crystal  symmetry  case  theory  electron affinity χ [eV]
BaGeAs2  I-42d, #122  (110) surface plane, film 15.8 angstroms in thickness  GAM  2.92
MgGa2GeO6  C2/c, #15  (110) surface plane, film 12.9 angstroms in thickness  GGA-PBEsol  5.18